Simulation summary

Task: estimate the PBEsol+SOC result for a substitutional tantalum impurity at the strontium site (TaSr) in NaCl-type SrO (site fraction 1/16) (remark: doubtful).
Answer: net spin moment of the cell 0.384 μB, largest spin moment on one atom 0.117 μB and largest orbital moment on one atom, in size 0.010 μB

Q: What does DFT (PBEsol) give for a neutral vacant tin site (VSn) in K2CdSn [Cmcm, No. 63] (supercell of 32 atoms) (remark: doubtful: the moment doesn't fit the electron count, so bands are partly filled on this k-mesh)?
A: The net spin moment of the cell is 0.745 μB and the largest spin moment on one atom is 0.025 μB.

Q: What does DFT (PBEsol) give for a substitutional fluorine impurity at the oxygen site (FO) (6-fold site) in Ba2HoTaO6 [I4/m, No. 87] (with 16.7% fluorine) (remark: doubtful)?
A: The net spin moment of the cell is 3.179 μB and the largest spin moment on one atom is 3.438 μB.

Task: estimate the DFT (PBEsol) result for a substitutional ruthenium impurity at the zinc site (RuZn) in zinc-blende ZnO (site fraction 1/16) (remark: doubtful: the moment doesn't fit the electron count, so bands are partly filled on this k-mesh).
Answer: net spin moment of the cell 4.406 μB and largest spin moment on one atom 2.675 μB

Task: estimate the optB88-vdW result for Ta substituting for Ge in rutile GeO2 [P42/mnm] (1 in 8) (remark: doubtful: the moment doesn't fit the electron count, so bands are partly filled on this k-mesh).
Answer: net spin moment of the cell 0.807 μB and largest spin moment on one atom 0.516 μB

Task: estimate the N12 result for a substitutional cobalt impurity at the magnesium site (CoMg) in antifluorite Mg2Ge (site fraction 1/32) (remark: doubtful: the moment doesn't fit the electron count, so bands are partly filled on this k-mesh).
Answer: net spin moment of the cell 1.889 μB and largest spin moment on one atom 1.657 μB

Q: What does r²SCAN+rVV10 give for a substitutional nickel impurity at the magnesium site (NiMg) in MgO2 [Pa-3, No. 205] (site fraction 1/16)?
A: The net spin moment of the cell is 2 μB and the largest spin moment on one atom is 1.645 μB.

Task: estimate the DFT (PBEsol) result for a substitutional arsenic impurity at the tellurium site (AsTe) (next to 1 Cd and 3 Hg) in ordered Cd0.6Hg0.4Se0.2Te0.8 [R3m, No. 160] (site fraction 1/16) (remark: doubtful).
Answer: net spin moment of the cell 0.464 μB and largest spin moment on one atom 0.039 μB

Task: estimate the DFT-LDA result for a substitutional bromine impurity at the oxygen site (BrO) (4-fold site) in BaSiP2O8 [C2/m, No. 12] (site fraction 1/24).
Answer: net spin moment of the cell 1 μB and largest spin moment on one atom 0.268 μB

Q: What does hybrid DFT (HSE06) give for a substitutional sulfur impurity at the oxygen site (SO) in CaAcOsO6 [P312, No. 149] (site fraction 1/18)?
A: The net spin moment of the cell is 3 μB and the largest spin moment on one atom is 0.942 μB.

Q: What does DFT (PBEsol) give for a neutral vacant oxygen site (VO) (site 1 of 3) in langasite-type Pb3Mn3P2TeO14 (supercell of 46 atoms) (remark: not the ground state)?
A: The net spin moment of the cell is 30 μB and the largest spin moment on one atom is 4.056 μB.

Task: estimate the DFT (PBEsol) result for a substitutional nickel impurity at the germanium site (NiGe) in phenacite-type Ge3N4 (with 8.33% nickel) (remark: doubtful: the moment doesn't fit the electron count, so bands are partly filled on this k-mesh).
Answer: net spin moment of the cell 2.522 μB and largest spin moment on one atom 1.268 μB

Q: What does DFT (PBEsol) give for As substituting for O in TiO2-II [Pbcn] (1 in 32)?
A: The net spin moment of the cell is 1 μB and the largest spin moment on one atom is 0.218 μB.

Q: What does r²SCAN+rVV10 give for a substitutional lead impurity at the silver site (PbAg) in orthorhombic AgCNS (site fraction 1/8)?
A: The net spin moment of the cell is 1 μB and the largest spin moment on one atom is 0.145 μB.

Q: What does DFT (r2SCAN) give for a substitutional vanadium impurity at the indium site in chalcopyrite CuInS2 [I-42d, No. 122] (site fraction 1/8)?
A: The net spin moment of the cell is 2 μB and the largest spin moment on one atom is 1.828 μB.

Task: estimate the DFT-LDA result for a substitutional magnesium impurity at the aluminum site (MgAl) (6-fold site) in theta-Al2O3 [C2/m, No. 12] (site fraction 1/12) (remark: doubtful).
Answer: net spin moment of the cell 0.497 μB and largest spin moment on one atom 0.109 μB

Task: estimate the DFT (r2SCAN) result for Au substituting for Si (site 2 of 2) in two-layer pseudowollastonite (CaSiO3) [C2/c] (1 in 6).
Answer: net spin moment of the cell 1 μB and largest spin moment on one atom 0.344 μB

Q: What does DFT (PBEsol) give for neutral interstitial oxygen (O_i) in CaRuO4 [I41, No. 80] (supercell of 24 atoms)?
A: The net spin moment of the cell is 0.013 μB and the largest spin moment on one atom is 0.731 μB.

Q: What does BEEF-vdW give for Ag substituting for Cu in H6Cu3ZnO6Cl2 [P-3m1] (1 in 6)?
A: The net spin moment of the cell is 5.993 μB and the largest spin moment on one atom is 0.624 μB.

Q: What does DFT (r2SCAN) give for a neutral vacant chromium site (VCr) in HCrO2 [Cc, No. 9] (supercell of 32 atoms) (remark: doubtful: the moment doesn't fit the electron count, so bands are partly filled on this k-mesh)?
A: The net spin moment of the cell is 1.833 μB and the largest spin moment on one atom is 2.407 μB.

Task: estimate the DFT (PBEsol) result for neutral antisite gallium on the nitrogen sublattice (GaN) (next to 2 Al and 2 Ga) in GaAl2N3 [I-4m2, No. 119] (supercell of 54 atoms).
Answer: net spin moment of the cell 1.925 μB and largest spin moment on one atom 0.314 μB

Task: estimate the AK13 result for a substitutional molybdenum impurity at the tungsten site (MoW) (site 1 of 2) in Mn3WO6 [R-3, No. 148] (site fraction 1/4) (remark: not the ground state).
Answer: net spin moment of the cell 60 μB, largest spin moment on one atom 4.582 μB and median energy of the optical transitions 3.615 eV

Task: estimate the HISS result for a neutral Co-on-Rh antisite (next to 2 Co and 10 Rh) in Rh7Co [Fm-3m] (32-atom cell) (remark: not the ground state; doubtful).
Answer: net spin moment of the cell 23.69 μB

Q: What does hybrid DFT (HSE06) give for Sb substituting for Mg in chalcopyrite MgSiP2 [I-42d] (1 in 16) (remark: doubtful)?
A: The net spin moment of the cell is 1 μB.

Task: estimate the DFT (PBEsol) result for a substitutional hydrogen impurity at the oxygen site (HO) (site 2 of 2) in PdSO4 [C2/c, No. 15] (site fraction 1/32).
Answer: net spin moment of the cell 1 μB and largest spin moment on one atom 0.368 μB

Q: What does DFT (r2SCAN) give for a substitutional niobium impurity at the titanium site (NbTi) in TiCo4Au [F-43m, No. 216] (site fraction 1/4) (remark: doubtful: two programs disagree under PBEsol)?
A: The net spin moment of the cell is 23.73 μB.

Q: What does DFT (r2SCAN) give for a substitutional zinc impurity at the gallium site (ZnGa) in Na3GaI4 [I4/mmm, No. 139] (site fraction 1/4) (remark: doubtful: the moment doesn't fit the electron count, so bands are partly filled on this k-mesh)?
A: The net spin moment of the cell is 0.778 μB and the largest spin moment on one atom is 0.387 μB.

Q: What does DFT (r2SCAN) give for neutral hydrogen in an interstitial position (H_i) in SrSbAsO6 [P312, No. 149] (supercell of 27 atoms)?
A: The net spin moment of the cell is 1 μB and the largest spin moment on one atom is 0.189 μB.

Q: What does DFT (PBEsol) give for Sr substituting for La in CsRbLa2O4 [P-6m2] (1 in 8)?
A: The net spin moment of the cell is 1 μB and the largest spin moment on one atom is 0.122 μB.

Q: What does DFT (r2SCAN) give for neutral antisite iron on the iridium sublattice (FeIr) in Hf2FeIr [P4/mmm, No. 123] (supercell of 32 atoms) (remark: doubtful)?
A: The net spin moment of the cell is 7.409 μB.

Q: What does DFT (r2SCAN) give for a substitutional silver impurity at the cadmium site (AgCd) in Na2YbCdSb2 [Pmc21, No. 26] (site fraction 1/4) (remark: doubtful; 4f moments left out)?
A: The net spin moment of the cell is 0.012 μB and the largest spin moment on one atom is 0.001 μB.

Task: estimate the DFT (PBEsol) result for Zr substituting for La in Na2LaBiTe4 [P2/m] (1 in 4) (remark: doubtful: the moment doesn't fit the electron count, so bands are partly filled on this k-mesh).
Answer: net spin moment of the cell 0.667 μB and largest spin moment on one atom 0.347 μB